DFT results

## Al2 Pt1 [#225], Br hopping between interstitial positions, at rest Br takes a site of Pt and pushes that atom out, at the highest saddle for diffusion in three dimensions, Br next to 6 Al and 2 Pt, host Al displaced off the lattice sites
r²SCAN results
vibrational energy ħω of Br in the fixed host (lowest of three modes): 13 meV
vibrational energy ħω of Br in the fixed host (middle of three modes): 16 meV
vibrational energy ħω of Br in the fixed host (highest of three modes): 28 meV

## N1 W1 [#221], bromine trapped by the tungsten vacancy, Br next to 3 W and 7 N, host N displaced off the lattice sites
r²SCAN results
vibrational energy ħω of Br in the fixed host (lowest of three modes): 18 meV
vibrational energy ħω of Br in the fixed host (middle of three modes): 25 meV
vibrational energy ħω of Br in the fixed host (highest of three modes): 42 meV